Simulation summary

Q: What does ωB97M-V//ωB97X-D3(BJ) give for Cr(OH)⁺ formation from gas-phase CrO(OH) (e⁻ + CrO(OH) → Cr(OH)⁺ + O + 2e⁻) (remark: not checked against measurements; unsure, as CCSD(T) disagrees)?
A: The thermochemical onset at 0 K is 12.58 eV.

Q: What does r2SCAN-D4//ωB97X-D3(BJ) give for the reaction WH2Cl2(g) → WH2Cl(g) + Cl(g) (remark: not checked against measurements)?
A: The dissociation energy at 0 K is 4.56 eV.

Task: estimate the RPBE//rev-vdW-DF2 result for Al(N(CH3)2)2Cl* → Al(N(CH3)2)Cl* + N(CH3)2* on the Al-terminated Al3Ti(110) surface (remark: this method puts whole depositions too far uphill).
Answer: ΔE_rxn (species adsorbed separately) -0.12 eV

Task: estimate the r2SCAN+rVV10 result for the etch step (*O)2Si(OH)2 + H2O(g) + NH3(g) → (*O)Si(OH)3 + *OH + NH3(g) (H2O breaking the Si-O back bond, with NH3 as the proton's relay) on α-quartz SiO2(0001) with a geminal silanol density of 9.7 nm⁻² (supercell cross-section 1.44 nm²).
Answer: highest occupied orbital energy of the initial slab on the absolute vacuum scale -8.38 eV, lowest unoccupied level of the slab relative to the vacuum level before reaction -1.92 eV, top of the slab's occupied states relative to vacuum at the end of the step, with any evolved gas removed -8.11 eV and lowest unoccupied energy level of the slab relative to vacuum after the reaction step and removal of any gaseous product -1.75 eV

Task: estimate the harmonic transition-state theory on rev-vdW-DF2 result for the reaction HN(CH3)2* → N(CH3)2* + H* on Si-terminated tetragonal MoSi2(112) precovered with 2.4 N(CH3)2 per nm² (cell cross-section 1.24 nm^2) (remark: this method missed its lab check on clean surfaces' barriers).
Answer: log10 of the forward rate constant in s⁻¹ at 200 °C 3.5, log10 of the forward rate constant in s⁻¹ at 300 °C 5.2, log10 of the forward rate constant in s⁻¹ at 400 °C 6.4 and log10 of the site-normalized backward rate constant in s⁻¹ at unit coverages, 300 °C 2.4

Q: What does PBEsol give for Cl migration by the interstitial mechanism in bixbyite In2O3 (space group Ia-3) (path: the lowest for long-range travel, charge +1) (remark: a rival form or path lies close; not checked against measurements)?
A: The migration volume (positive if pressure raises the barrier) is 0.4 Å³, the lowest slope of migration energy vs. tensile biaxial strain in the (001) plane among hop orientations is -71 meV/%, the rate of change of the diffusion barrier with equibiaxial tensile strain in the (001) plane, highest value over orientations is 90 meV/%, the (∂E_m/∂ε)_min over orientations, uniaxial stress along [110], tension positive is -64 meV/% and the largest (most positive) strain coefficient of the migration energy among orientations, under uniaxial tension along [110] is 59 meV/%.

Q: What does binary-encounter-Bethe (BEB) theory on Hartree-Fock orbitals with an ωB97M-V threshold give for gaseous B(OH2) (name: aquaboron) (remark: not checked against measurements)?
A: The maximum total electron-impact ionization cross section is 5.39 Å² and the electron energy at the peak of the ionisation cross section is 62 eV.

Q: What does rev-vdW-DF2 give for substitutional Si on the Se site in freestanding InSe monolayer (remark: such values missed their lab check)?
A: The transition level ε(+1/+2) measured from the VBM is -0.39 eV, the transition level ε(+1/+2) measured down from the CBM is 1.85 eV, the vacuum-referenced (+2/+1) charge transition level is -6.55 eV, the transition level ε(0/+1) measured from the VBM is 0.04 eV, the transition level ε(0/+1) measured down from the CBM is 1.42 eV and the vacuum-referenced (+1/0) charge transition level is -6.12 eV.

Task: estimate the PBEsol on rescaled r2SCAN geometries result for a free-standing (100) slab, 0.47 nm thick, of Mo (space group Im-3m) (3-monolayer film, J ∥ [001], 300 K) (remark: not checked against measurements).
Answer: width-normalised ballistic conductance for a chemical potential shift of -0.2 eV 9.95 G₀/nm, width-normalised ballistic conductance for a chemical potential shift of -0.1 eV 10.3 G₀/nm, width-normalised ballistic conductance for a chemical potential shift of +0.1 eV 11.0 G₀/nm and width-normalised ballistic conductance for a chemical potential shift of +0.2 eV 12.1 G₀/nm

Q: What does LAK on r2SCAN geometries give for an In atom (bonded to 6 O; 3.75 Å from the defect) at an O vacancy (charge 0; the missing O was bonded to 2 In and 1 Ga; nearest metals In at 1.7 Å, In at 2.1 Å, Ga at 2.4 Å, Ga at 3.1 Å and Ga at 3.4 Å) in amorphous phase of InGaZnO4 (270 K/ps quench) (remark: such values missed their lab check, which had only other elements; a learned potential made the glass; the structure isn't a minimum in HSE06)?
A: The ¹¹⁵In NQCC (C_Q) is 110 MHz.

Task: estimate the scalar-relativistic MP2 result for a pair of neutral Al and Cl atoms in vacuum (head-on approach along the lowest potential curve found, at the stated c.m. energy) (remark: not checked against measurements).
Answer: distance of closest approach r_0 at E = 1000 eV 0.4132 Å and distance of closest approach r_0 at E = 3000 eV 0.2491 Å

Q: What does r2SCAN give for N-substituted 4H-SiC (P63mc, dopant concentration 3.8×10²⁰ cm⁻³, 0.781% of C positions) (r2SCAN cell dimensions of the dopant-free crystal, periodic neutral dopants, h site 4-fold coordinated by Si, local point group 3m, spin-orbit effects excluded) (remark: not checked against measurements; another form is close in energy, and other methods may prefer it)?
A: The Fermi velocity relative to that of the undoped band, corrected for supercell zone folding is 0.95, the Bloch spectral weight of the unfolded band at the Fermi level E_F is 81 %, the N contribution to the band at the Fermi level is 1.3 % and the host band weight on the substitution site before doping (at the Fermi surface) is 0.1 %.

Q: What does DD-r2SCAN give for the point defect Cu_Hf in monoclinic HfO2 (total magnetic moment 1 μB for q = 0 and 2 μB for q = -1, metastable configuration at q = 0) (remark: the same atoms are lower as another defect; may be a broken-symmetry spin state; the spin is unsure)?
A: The transition level ε(-1/0) measured from the VBM is 1.13 eV and the transition level ε(-1/0) measured down from the CBM is 5.45 eV.

Q: What does optB88-vdW//rev-vdW-DF2 give for O2(ads) on the mixed Ni–Si termination of NiSi(010) (unit cell edges b < a < c) (remark: the same calculation in rev-vdW-DF2 missed its lab check on binding energies; some starts fell apart, so it may be short-lived)?
A: The free energy of adsorption with harmonic vibrational contributions at 200 °C and 10 Pa is -2.17 eV, the free energy of adsorption with harmonic vibrational contributions at 300 °C and 10 Pa is -1.92 eV and the free energy of adsorption with harmonic vibrational contributions at 400 °C and 10 Pa is -1.68 eV.

Task: estimate the PBEsol (partly with r2SCAN force constants) + T-matrix and Boltzmann transport result for the point defect Mn_Si in 4H-SiC (space group P63mc) (4H, Si(k) site, charge state -2, 5 unpaired electrons, free-carrier scattering neglected, directionally averaged) (remark: the same calculation in r2SCAN missed its lab check on dopants that give free carriers; the defect's scattering is probably a little low; leaves out scattering by the defect's spin or reorientation).
Answer: threshold defect concentration (10% decrease in lattice thermal conductivity κ_lat, 300 K) 3.4e+18 cm^-3 and threshold defect concentration (50% decrease in lattice thermal conductivity κ_lat, 300 K) 7.9e+19 cm^-3

Task: estimate the r2SCAN + T-matrix and Boltzmann transport result for the point defect W_Sn in rutile SnO2 (space group P42/mnm) (+2 charge state, 1 × 10²⁰ defects per cm³, excluding scattering by free carriers, isotropic average) (remark: this method missed its lab check on dopants that give free carriers; the change in the bonds probably reaches beyond the atoms calculated).
Answer: lattice thermal conductivity κ_L at 300 K in the mass-only approximation for defect scattering 42.0 W/mK